DFT results

With HSE06 hybrid DFT, we obtain for a (0 1 0)-oriented copper(III) oxide surface in Fdd2, #43 (5.9 Å slab) an average nearest-neighbor distance of 1.765 Å, a vertical distance between the film's topmost and bottommost nuclei of 4.712 Å and a smallest interatomic separation of 1.740 Å.
With PBEsol+D3(BJ), we obtain for a (11-20)-oriented Au4 Ba1 Sr1 surface in P6/mmm, #191 (9.5 Å slab) a density of states N(E) averaged over approximately EF ± 0.2 eV of 0.376 states/eV per atom.
Calculations on a (0 1 0)-oriented La3 Ni1 Si3 surface in Imm2, #44 (4.3 Å slab) with r2SCAN meta-GGA yield an average nearest-neighbor distance of 2.616 Å, a vertical distance between the film's topmost and bottommost nuclei of 3.513 Å and a smallest interatomic separation of 2.354 Å.
Calculations on a neutral titanium vacancy defect (VTi) in P2 S6 Ti1 in R3, #146 (36 atoms per supercell) with r2SCAN+D3(BJ)-ATM yield a M_tot per cell of 4 Bohr magnetons and a largest local spin magnetic moment μ_spin of 0.284 Bohr magnetons.
Calculations on a neutral magnesium-on-palladium antisite (MgPd) (site 3 of 4) in Fe1 Mg2 Pd9 in P4/mmm, #123 (48 atoms per supercell) with r2SCAN meta-GGA yield an average outward displacement of the defect's nearest neighbors of 0.011 Å and a maximum host-atom displacement Δr_max of 0.121 Å.
With GGA-PBEsol, we obtain for a (0 0 1)-oriented Ca3 Cu1 Rh1 surface in Pmmn, #59 (19.4 Å slab) an E_surf of 0.68 J m-2.
Calculations on a (0 1 0)-oriented C2 Ni1 Pu1 surface in Amm2, #38 (6.8 Å slab) with HSE06 hybrid DFT yield a magnetic moment per atom of 1.38 Bohr magnetons per atom.
Calculations on a (1 1 0)-oriented Mn3 Nb2 Ti1 surface in P4/mmm, #123 (8.5 Å slab) with AM05 yield a magnetic moment per atom of 0.37 Bohr magnetons per atom.
With r2SCAN+SOC, we obtain for Ag substituting for In in Ca2Zn3In in Cm (1 in 4) a density of states N(E) averaged over approximately EF ± 0.4 eV of 0.471 states/eV per atom.
With WC, we obtain for a neutral silicon vacancy defect (VSi) in Mg1 O7 Si2 Zr1 in C2, #5 (33-atom cell, chemical potentials of the pure elements) (remark: doubtful: it includes the strain energy of another functional's geometry) a formation energy of 15.21 eV.
Calculations on a neutral hafnium-on-zirconium antisite (HfZr) in Hf4 N4 Zr1 in I4/m, #87 (36 atoms per supercell) with GGA-PBEsol yield a density of states N(E) averaged over approximately EF ± 0.4 eV of 0.378 states/eV per atom.
Calculations on Hf2 Pt1 V1 in P4/mmm, #123 with BLYP (remark: doubtful: it includes the strain energy of another functional's geometry) yield a ΔEf of -0.53 eV per atom.
With HSE06 hybrid DFT, we obtain for As substituting for N in La4NS3Cl3 in P63mc (1 in 4) (remark: doubtful: it includes the strain energy of another functional's geometry) a substitution energy E_sub of 3.43 eV.
With GGA-PBEsol, we obtain for a neutral antimony vacancy defect (VSb) (9-fold site) in Ca1 Cu6 Sb4 in P3, #143 (33-atom cell, chemical potentials of the pure elements) a formation energy of 1.40 eV.
Calculations on CaIn3Bi2 in C2/c with r2SCAN meta-GGA yield a unit-cell parameter a of 12.22 Å, a b-axis lattice constant of 6.673 Å, a unit-cell edge length c of 9.385 Å, a calculated density of 7.565 g/cm3, an average nearest-neighbor distance of 3.172 Å and a cell angle beta (conventional cell) of 113.0 degrees.
Calculations on Ag3Br4Cl in Cm with r2SCAN meta-GGA yield a ΔEf of -0.51 eV per atom.
With GGA-PBEsol, we obtain for Y3Ni6Al2 in Im-3m a density of states N(E) averaged over approximately EF ± 0.4 eV of 0.657 states/eV per atom.
Calculations on a gallium substitutional on hafnium (Ga_Hf) in Hf1 Mo1 O10 V2 in Pmn21, #31 (1 out of 4) with r2SCAN meta-GGA yield a M_tot per cell of 1 Bohr magnetons and a largest local spin magnetic moment μ_spin of 0.419 Bohr magnetons.
Calculations on a (1 1 0)-oriented H1 Hf1 N1 surface in F-43m, #216 (8.7 Å slab) with GGA-PBEsol yield an ionization potential of 4.45 eV.
With GGA-PBEsol, we obtain for a (11-20)-oriented Cd3 Mg2 Se1 Te4 surface in R3m, #160 (6.8 Å slab) an electron affinity χ of 3.76 eV.
Calculations on a gold substitutional on zinc (AuZn) (site 3 of 3) in In1 O6 Sc1 Zn3 in R3m, #160 (1 out of 9) with DFT-LDA yield a M_tot per cell of 0.996 Bohr magnetons and a largest local spin magnetic moment μ_spin of 0.418 Bohr magnetons.
With CAM-B3LYP, we obtain for Ta substituting for W in K3HWOS4 in Pmn21 (1 in 4) (remark: doubtful) a calculated maximum bandgap in the neighbourhood of the Fermi energy of 3.327 eV.
Calculations on Ag1 Cl6 Cs2 Pb1 in I4/mmm, #139 with HSE06 hybrid DFT yield a density of states N(E) averaged over approximately EF ± 0.4 eV of 0.123 states/eV per atom.
When undoped AgGaSe2 (I-42d) is measured, the band gap is 1.8 eV. Calculations on Sb substituting for Ag in chalcopyrite AgGaSe2 in I-42d (1 in 8) with DD-r2SCANH (remark: doubtful) yield a calculated maximum bandgap in the neighbourhood of the Fermi energy of 0.646 eV.